Computed values

| formula | space group | system | method | remark | result |
|---|---|---|---|---|---|
| SnRh10Ge5 | Pm | (001) biaxial strain, ε = -1.5% | PET-OMat-S (machine-learned potential) | - | elastic strain energy 4.274 meV atom⁻¹; direction-averaged in-plane stress σip (positive for tension) -3.097 GPa |
| Rh4TiMg3 | P4/mmm | uniaxially strained by +3.6% along [001], zero transverse strain | r2SCAN | doubtful | elastic strain energy 10.81 meV atom⁻¹ |
| V5Ir | Cmmm | +3% biaxial strain in the (100) plane | r2SCAN | doubtful | elastic strain energy 19.66 meV atom⁻¹ |
| copper(I) tetracyanoborate | P-43m | (110) biaxial strain, ε = -1% | PET-OMat-S (machine-learned potential) | - | elastic strain energy 0.452 meV atom⁻¹; direction-averaged in-plane stress σip (positive for tension) -0.333 GPa |
| AlPd3Ag5 | Imm2 | (010) biaxial strain, ε = -2.4% | EAM (force field) | - | elastic strain energy 11.31 meV atom⁻¹; direction-averaged in-plane stress σip (positive for tension) -4.743 GPa |
| hafnium(IV) silicate | I41/amd | under uniaxial strain of -0.75% in the [110] direction | PET-OMAD-S (machine-learned potential) | - | elastic strain energy 0.293 meV atom⁻¹; uniaxial normal stress (compression negative) -1.183 GPa |
| ScAg2O4 | I41/a | -1.5% uniaxial strain along [001] | PBEsol | - | elastic strain energy 1.700 meV atom⁻¹; uniaxial normal stress (compression negative) -3.156 GPa |
| hexagonal cadmium monosulfide | - | under +4.5% shear between [0001] and [11-20] | SevenNet-0 (machine-learned potential) | - | elastic strain energy 2.010 meV atom⁻¹; shear stress σs 0.569 GPa |
| Si4CSn3 | Pmm2 | (001) biaxial strain, ε = -1% | GFN1-xTB (tight binding) | - | elastic strain energy 1.767 meV atom⁻¹; direction-averaged in-plane stress σip (positive for tension) -1.190 GPa |
| Al8N4AsP3 | Cm | +2.25% uniaxial strain along [010], other dimensions held | r2SCAN | - | elastic strain energy 5.211 meV atom⁻¹; uniaxial normal stress (compression negative) 4.946 GPa |
| Mo2WS2Se4 | Cm | (001) biaxial strain, ε = -1.2% | GFN1-xTB (tight binding) | doubtful: it relaxed to a cell whose proportions differ from the given one's by over 8% | elastic strain energy 1.807 meV atom⁻¹; direction-averaged in-plane stress σip (positive for tension) -1.365 GPa |
| Si2C3 | C2/m | -1% uniaxial strain along [100] | Tersoff (force field) | doubtful: it relaxed to a cell whose proportions differ from the given one's by over 8% | elastic strain energy 74.62 meV atom⁻¹; uniaxial normal stress (compression negative) -0.671 GPa |